PtBiSb (platinum bismuth antimonide) (space group R3, no. 146), (0001)-plane biaxial strain: -1% by GGA-PBEsol => volume 23.7 A^3/atom
Sr2TiMoTe6 (strontium titanium molybdenum telluride) (space group P-3m1, no. 164) by MACE-MPA-0 (machine-learned potential) (remark: doubtful: it relaxed to a cell whose proportions differ from the given one's by over 8%) => ΔEf -0.78 eV/atom
TiSiO4 (space group P2, no. 3) by SevenNet-0 (machine-learned potential) => Voigt–Reuss–Hill shear modulus 22.47 GPa, Hill Young's modulus EH 60.27 GPa, Hill-averaged Poisson ratio 0.341, longitudinal wave velocity of the polycrystalline aggregate 6.388 km s⁻¹, speed of sound (shear waves, polycrystal) 3.138 km s⁻¹, elastic Debye temperature θD 408.2 K
WSSe (space group Pm, no. 6), (001)-plane biaxial strain: -2.4% by PBE+D3(BJ) => lattice constant a 5.431 angstrom, length of lattice vector b 3.138 angstrom, unit cell dimension c 12.62 angstrom, mass per unit volume 9.102 g/cm3, mean distance to the closest neighbouring atom 2.436 angstrom, distance from sulfur to the closest atom in its first coordination shell 2.389 angstrom
RuCoTi2Si8 (ruthenium cobalt titanium silicide) (space group P2/m, no. 10) by GGA-PBE => mass per unit volume 4.359 g/cm3, mean distance to the closest neighbouring atom 2.418 angstrom, lattice constant a 6.364 angstrom, length of lattice vector b 3.660 angstrom, unit cell dimension c 8.138 angstrom, conventional unit-cell parameter β 105.1 deg
W2MoO9 (space group Cmmm), -2.25% biaxial strain in the (001) plane, other dimensions held by HSE06@PBE => theoretical electronic band gap 1.88 eV
Ga3ScB4O12 (space group R32, no. 155), constrained to the YGa3B4O12 lattice by HSE06 => theoretical Eg (direct) 5.476 eV
FeBiO2S (space group P4mm, no. 99), +4.5% axial strain along [110] at fixed cross-section by PET-OMat-S (machine-learned potential) => strain energy 19.67 meV per atom, stress along the uniaxial loading direction (positive for tension) 7.823 GPa